Calculated properties

| Formula | Space group | Theory | net magnetization [μB per atom] |
|---|---|---|---|
| LiKSiF6 | P312, trigonal | r2SCAN+rVV10 | 0.00 |
| Au2AgRbSe2 | C2/m, monoclinic | r2SCAN+rVV10 | 0.00 |
| SnHg2Se4 | Pc, monoclinic | hybrid DFT (HSE06) | 0.00 |
| Lu2Na3Cs3F12 | Ia-3d, cubic | DFT (r2SCAN) | 0.00 |
| Ni3Zr2Si4 | Cmce, orthorhombic | DFT (r2SCAN) | 0.00 |
| SiH | Pnma, orthorhombic | r2SCAN+D4 | 0.00 |
| Mn2SbBr | R-3m, rhombohedral | r2SCAN+rVV10 | 0.00 |
| BiGaPd2Hf2 | P-4m2, tetragonal | DFT (r2SCAN) | 0.00 |
| Al4MgO7 | R-3, rhombohedral | r2SCAN+rVV10 | 0.00 |
| GeNH3Br2 | Cm, monoclinic | r2SCAN+D4 | 0.00 |
| Mo2Nb3 | I4/mmm, tetragonal | DFT (r2SCAN) | 0.00 |
| Nb4TaBa2O9 | P4/mmm, tetragonal | DFT (r2SCAN) | 0.00 |